HSE run on Zn3In2Se6 (space group R3) finished: calculated smallest direct gap = 1.89 eV